DFT results

We ran r2SCAN+rVV10 shifted to the HSE06 gap on CsRbPdH2 [No. 160] and found that its long-wavelength index of refraction is 1.91, its high-frequency dielectric constant is 3.63, its index of refraction n for 589 nm light is 2.08, its long-wavelength birefringence is 0.169, its Δn(589 nm) is 0.315 and its Abbe coefficient is 4.7.

When PbLuAuS3 [No. 63] is calculated with r2SCAN shifted to the HSE06 gap + SOC, the long-wavelength index of refraction is 2.98, the high-frequency dielectric constant is 8.88, the index of refraction n for 589 nm light is 3.67, the long-wavelength birefringence is 0.164, the Δn(589 nm) is 0.524 and the direct-transition absorption onset at α = 1 × 10⁴ cm⁻¹ is 2.04 eV.

We ran r2SCAN shifted to the HSE06 gap on AgCu3F7 [No. 2] and found that its long-wavelength index of refraction is 1.65, its high-frequency dielectric constant is 2.73, its index of refraction n for 589 nm light is 1.69, its long-wavelength birefringence is 0.135, its Δn(589 nm) is 0.160 and its Abbe coefficient is 18.

When Tl3SrZn2F9 [No. 164] is calculated with r2SCAN shifted to the HSE06 gap, the long-wavelength index of refraction is 1.75, the high-frequency dielectric constant is 3.07, the index of refraction n for 589 nm light is 1.78, the long-wavelength birefringence is 0.001, the Δn(589 nm) is 0.001 and the Abbe coefficient is 35.

We ran r2SCAN shifted to the HSE06 gap on Rb3H3As2O8 [P1] and found that its long-wavelength index of refraction is 1.59, its high-frequency dielectric constant is 2.52, its index of refraction n for 589 nm light is 1.60, its long-wavelength birefringence is 0.060, its Δn(589 nm) is 0.062 and its Abbe coefficient is 60.

When RbLiN2H4S2O6 [P-1] is calculated with r2SCAN shifted to the HSE06 gap, the long-wavelength index of refraction is 1.54, the high-frequency dielectric constant is 2.37, the index of refraction n for 589 nm light is 1.55, the long-wavelength birefringence is 0.022, the Δn(589 nm) is 0.022 and the Abbe coefficient is 80.

When CsNa2NbO4 [No. 121] is calculated with r2SCAN shifted to the HSE06 gap, the long-wavelength index of refraction is 1.74, the high-frequency dielectric constant is 3.01, the index of refraction n for 589 nm light is 1.76, the long-wavelength birefringence is 0.013, the Δn(589 nm) is 0.013 and the Abbe coefficient is 40.

We ran r2SCAN+rVV10 shifted to the HSE06 gap on BaTeSe3 [No. 11] and found that its long-wavelength index of refraction is 2.78, its high-frequency dielectric constant is 7.72, its index of refraction n for 589 nm light is 3.46, its long-wavelength birefringence is 0.568, its Δn(589 nm) is 1.256 and its direct-transition absorption onset at α = 1 × 10⁴ cm⁻¹ is 1.94 eV.

When K2CdZn2Te4 [No. 12] is calculated with r2SCAN+rVV10 shifted to the HSE06 gap, the long-wavelength index of refraction is 2.56, the high-frequency dielectric constant is 6.54, the index of refraction n for 589 nm light is 2.81, the long-wavelength birefringence is 0.100, the Δn(589 nm) is 0.136 and the direct-transition absorption onset at α = 1 × 10⁴ cm⁻¹ is 2.55 eV.

We ran r2SCAN shifted to the HSE06 gap on RbKTeO4 [Ama2] and found that its long-wavelength index of refraction is 1.62, its high-frequency dielectric constant is 2.62, its index of refraction n for 589 nm light is 1.64, its long-wavelength birefringence is 0.010, its Δn(589 nm) is 0.010 and its Abbe coefficient is 37.

We ran r2SCAN shifted to the HSE06 gap on Ba3P6O6N8 [No. 147] and found that its long-wavelength index of refraction is 1.87, its high-frequency dielectric constant is 3.50, its index of refraction n for 589 nm light is 1.89, its long-wavelength birefringence is 0.002, its Δn(589 nm) is 0.004 and its Abbe coefficient is 54.

When KLaCdO3 [No. 11] is calculated with r2SCAN shifted to the HSE06 gap, the long-wavelength index of refraction is 1.98, the high-frequency dielectric constant is 3.94, the index of refraction n for 589 nm light is 2.03, the long-wavelength birefringence is 0.065, the Δn(589 nm) is 0.073 and the Abbe coefficient is 27.